| formula | symmetry | case | method | net spin moment [μ_B/atom] |
|---|---|---|---|---|
| Sc3Mn2IrSnGe2 | Amm2 | - | N12 | 0.50 |
| MnFe4PtNi2 | Cm | (010) surface, 5.4 Å film | HSE06 | 2.37 |
| Mn2ZnC | R3m | (11-20) surface, 4.2 Å film | HSE06 | 1.55 |
| IrCo2NiGa4 (10-10) | R-3m | 5.9 Å thick film | r2SCAN | 0.37 |